Calculated properties

We ran r2SCAN on Ca2YTe3 (calcium yttrium telluride) (P-3m1, #164) and found that its incompressibility is 47 GPa.